Computed values

| Compound | Space group | System | Method | Remark | Result |
|---|---|---|---|---|---|
| ilmenite-type LiAsO3 | R-3 | +1.6% (0001) biaxial strain, out-of-plane dimension fixed | GGA-PBEsol | - | strain energy 5.677 meV/atom; mean in-plane stress σ∥ (positive = tensile) 6.295 GPa |
| W3MoSe6Te2 | P3m1 | -0.75% (0001) biaxial strain | MACE-MPA-0+D3(BJ) (machine-learned potential) | - | strain energy 1.296 meV/atom; mean in-plane stress σ∥ (positive = tensile) -1.313 GPa |
| ordered W0.5Mo0.5S2 | P-6m2 | +2.25% (0001) biaxial strain | PET-OMat-S+D3(BJ) (machine-learned potential) | - | strain energy 14.42 meV/atom; mean in-plane stress σ∥ (positive = tensile) 5.693 GPa |
| TaWO4 | P-6m2 | -1.5% biaxial strain in the (0001) plane | rVV10 | doubtful | strain energy 10.50 meV/atom |
| cinnabar-type HgO | - | uniaxial strain ∥ [1-100]: +1.5%, transverse dimensions constant | MACE-MPA-0+D3(BJ) (machine-learned potential) | - | strain energy 0.703 meV/atom; σ (uniaxial, tension positive) 0.864 GPa |
| ordered SnS0.5Se0.5 | Pmm2 | uniaxial strain ε = -1% along [010] | r2SCAN+rVV10 | - | strain energy 1.217 meV/atom; σ (uniaxial, tension positive) -1.488 GPa |
| Ba3HfTi2O9 | Amm2 | uniaxial strain ε = +1% along [001] | GGA-PBE | - | strain energy 0.555 meV/atom; σ (uniaxial, tension positive) 1.563 GPa |
| ordered Hg0.5Zn0.5Te | P-4m2 | +3% (110) biaxial strain | PET-OMat-S (machine-learned potential) | - | strain energy 8.001 meV/atom; mean in-plane stress σ∥ (positive = tensile) 1.245 GPa |